{"compound": "amorphous SiO₂ carrying 2.1 Me3SiO and 2.1 OH per square nanometre", "system": "one impact of a neutral 25 eV Ar atom, normal incidence, impact parameters 1.65 Å to H (1.5 Å above the surface) and 0.92 Å to O (1.2 Å below), slab at 0 K, depth measured from the topmost host atom, positive inward", "method": "r2SCAN molecular dynamics", "remark": "the total energy wasn't well conserved; one trajectory, not a mean; a learned potential made the glass", "potential energy change ΔV at 37.4 fs along the trajectory [eV]": 5.77, "potential energy change ΔV at 40 fs along the trajectory [eV]": 6.90, "potential energy change ΔV at 77 fs along the trajectory [eV]": 9.33, "potential energy change ΔV at 136.3 fs along the trajectory [eV]": 11.63, "potential energy change ΔV at 225 fs along the trajectory [eV]": 12.34, "potential energy change ΔV at 330.9 fs along the trajectory [eV]": 11.80}
{"compound": "monoclinic hafnium dioxide", "system": "pair made of C on the O site and Ba on the Hf site (C(O)–Ba(Hf)), charge +1, spin 1/2, on the O site with 3 Hf at a mean 2.08 Å, about C1 symmetry, nucleus: O with 4 Hf at 2.09 to 2.25 Å, 2.62 Å from the atom with the most spin", "method": "PBEsol on HSE06 geometries", "remark": "this charge is never the stable one", "¹⁷O isotropic hyperfine coupling constant [MHz]": -10.7, "¹⁷O anisotropic HFCC A_aniso (A∥ = A_iso + 2A_aniso) [MHz]": -3.17, "oxygen-17 quadrupole coupling constant (QCC) [MHz]": -1.05, "spin-up minus spin-down electron count in the atom's Voronoi cell [electrons]": 0.024}
{"compound": "S adatom on bare NiAl(110)", "method": "r2SCAN+rVV10", "d_min(adatom–Ni) at the lowest-energy adsorption site [Å]": 2.24, "adsorption height at the most stable site, measured from the clean surface's topmost atom [Å]": 1.40, "Bader charge in the most favourable adsorption site [e]": -1.16, "absolute value of the Hirshfeld-projected spin moment on the adatom, most stable site [Bohr magnetons]": 0.00}
{"compound": "Li solute atom in the [001]-tilt Σ5 (310) symmetric grain boundary of bcc Mo", "system": "one solute per 0.78 nm² of boundary area", "method": "DFT (PBEsol)", "remark": "the same calculation in r2SCAN missed its lab check", "impurity segregation energy from substitutional solution in bulk molybdenum, energetically most favourable site (negative if bound) [eV]": -0.26}
{"compound": "O transport along the coincidence interface of Cu(111) with α-Al₂O₃(0001), Al-terminated", "system": "13:4 coincidence cell, rotation angle 13.9°, Al₂O₃ strained by -4.2% and -4.2%", "method": "DFT (PBEsol)", "remark": "the same calculation in r2SCAN missed its lab check; an idealized interface; the cell's two interfaces act on each other across the thin layer", "barrier to interstitial diffusion of O along [-101] [eV]": 1.73, "barrier to interstitial diffusion of O along [1-21] [eV]": 1.73}
{"compound": "clean (110) AlAs", "system": "reaction GaCl3(g) → GaCl2* + Cl* (dissociative adsorption; GaCl2 goes to the As atom and Cl to the Al atom) at two bonded surface atoms (bare Al and bare As), cell area 1.36 nm²", "method": "r2SCAN+rVV10", "zero-point energy correction to the adsorption energy before reaction [eV]": 0.03}
{"compound": "reaction TaH(NH3)Cp2* → TaHCp2* + NH3* on N-terminated ε-TaN(10-11)", "method": "RPBE//rev-vdW-DF2", "remark": "an adsorbate's ring lies on the surface, and has nearly left its metal; the barrier may be far too high, as the path may not begin at the reactant's lowest pose", "activation energy (E_a) relative to the adsorbed reactant state [eV]": 0.55}
{"compound": "tetragonal (P42/nmc) HfO2 with La on 6.25% of the cation sites and compensating vacancies on 1.56% of the O sites", "system": "clamped to the polar phase's (001) plane at 0% biaxial strain, in its own lowest orientation, one quasi-random Hf30La2O63 cell", "method": "DFT-LDA", "remark": "the same calculation in r2SCAN+rVV10 missed its lab check; the tetragonal cell is distorted, and is tetragonal only on average", "relative energy (polar Pca2_1 film = 0) [meV per formula unit]": 45.7}
{"compound": "wurtzite beryllia", "system": "Li on the Be site (Li(Be)), spin magnetic moments of 1 and 0 μB in charge states 0 and -1, respectively", "method": "r2SCAN + one-dimensional multiphonon theory with HSE06 coupling", "remark": "from an extrapolated curve; near or past the s-wave limit, so it only shows fast capture; such values missed their lab check badly, and real capture can be far faster", "direct multiphonon hole capture cross-section at 300 K, charge state -1 [cm²]": 9.4e-13}
{"compound": "gas-phase dissociative ionization e⁻ + BMe2(dmp) → BMe2 + dmp⁺ (rearranged) + 2 e⁻", "system": "dmp: 3-dimethylaminopropyl", "method": "ωB97M-V//ωB97X-D3(BJ)", "remark": "not checked against measurements", "thermochemical threshold at 0 K [eV]": 9.91}
{"compound": "2H-aluminium nitride", "system": "pair made of Ti on the Al site and Li on the Al site (Ti(Al)–Li(Al)), charge -1, atom: Ti with 4 N at 1.83 to 1.99 Å, part of the defect", "method": "r2SCAN meta-GGA", "QTAIM atomic charge of Ti in the ground state [e]": 1.99}
{"compound": "4H-carborundum", "space_group": "P6₃mc, #186", "system": "Mo interstitial (Moᵢ), 4H polytype, charge +1, spin 1/2, about C3v symmetry, nucleus: Si with 4 C at 1.78 to 2.06 Å and 1 Mo at 2.19 Å, 2.19 Å from the atom with the most spin, mean of 3 alike", "method": "PBEsol on HSE06 geometries", "remark": "the isotropic part lacks core polarization", "isotropic HFCC of ²⁹Si [MHz]": 8.60, "anisotropic ²⁹Si hyperfine constant b (A∥ = a + 2b) [MHz]": -1.66}